## gas-phase decomposition of the ScO(OH)⁻ anion to OH⁻ and neutral ScO
ωB97M-V//ωB97X-D3(BJ) results
remark: not checked against measurements
reaction energy for dissociation at 0 K: 3.97 eV

## reaction SiCl$_{2}$(PH$_{3}$)⁺(g) → SiCl(PH$_{3}$)(g) + Cl⁺(g)
ωB97M-V//ωB97X-D3(BJ) results
remark: not checked against measurements
reaction energy for dissociation at 0 K: 9.29 eV

## Re(NH$_{2}$)⁻(g) → Re(g) + NH$_{2}$⁻(g)
ωB97M-V//ωB97X-D3(BJ) results
remark: not checked against measurements; a structure keeps a stray imaginary mode
reaction energy for dissociation at 0 K: 2.64 eV

## the gas-phase dissociation CoF(OH)⁻ → Co(OH)⁻ + F
ωB97M-V//ωB97X-D3(BJ) results
remark: not checked against measurements
reaction energy for dissociation at 0 K: 5.85 eV

## the gas-phase dissociation TaF4(NCO)⁻ → TaF3(NCO)⁻ + F
ωB97M-V//ωB97X-D3(BJ) results
remark: not checked against measurements
reaction energy for dissociation at 0 K: 5.39 eV

## the gas-phase dissociation Si(nPr)F2⁺ → Si(nPr)F⁺ + F
ωB97M-V//ωB97X-D3(BJ) results
remark: not checked against measurements
reaction energy for dissociation at 0 K: 6.32 eV

## gas-phase dissociation Zr(CF3)(OMe)3⁺ (rearranged) → Zr(OMe)3⁺ + CF3
ωB97M-V//ωB97X-D3(BJ) results
remark: not checked against measurements
reaction energy for dissociation at 0 K: 0.59 eV

## gas-phase dissociation InMe2(nPr)⁻ → InMe(nPr)⁻ + CH3
ωB97M-V//ωB97X-D3(BJ) results
remark: not checked against measurements
reaction energy for dissociation at 0 K: 1.74 eV

## gas-phase dissociation BMe2(OH)⁺ → BMe2 + OH⁺
ωB97M-V//ωB97X-D3(BJ) results
remark: not checked against measurements
reaction energy for dissociation at 0 K: 9.51 eV

## gas-phase dissociation Zn(SMe)2⁻ → Zn(SMe) + SMe⁻
ωB97M-V//ωB97X-D3(BJ) results
remark: not checked against measurements
reaction energy for dissociation at 0 K: 2.08 eV

## gas-phase dissociation Fe(C4H6)(CO)⁺ → Fe(CO)⁺ + 1,3-C4H6, ligand: butadiene
ωB97M-V//ωB97X-D3(BJ) results
remark: not checked against measurements
reaction energy for dissociation at 0 K: 2.24 eV

## gas-phase dissociation Sn(iPr)(NMe2)2⁻ → Sn(NMe2)2⁻ + iPr
ωB97M-V//ωB97X-D3(BJ) results
remark: not checked against measurements
reaction energy for dissociation at 0 K: 2.21 eV

## the gas-phase dissociation GeEtCl3⁺ → GeCl3 + C2H5⁺
ωB97M-V//ωB97X-D3(BJ) results
remark: not checked against measurements
reaction energy for dissociation at 0 K: 1.09 eV

## AlH$_{2}$⁺ formation via neutral loss of SiH$_{3}$ from AlH$_{2}$(SiH$_{3}$)⁺ in the gas phase
ωB97M-V//ωB97X-D3(BJ) results
remark: not checked against measurements
reaction energy for dissociation at 0 K: 1.06 eV

## the gas-phase dissociation GeFBr3⁺ → GeBr3⁺ + F
ωB97M-V//ωB97X-D3(BJ) results
remark: not checked against measurements
reaction energy for dissociation at 0 K: 2.40 eV

## fragmentation pathway [IrH2Cl2]⁺ → IrHCl2 + [H]⁺ (gas phase)
ωB97M-V//ωB97X-D3(BJ) results
remark: not checked against measurements
reaction energy for dissociation at 0 K: 6.72 eV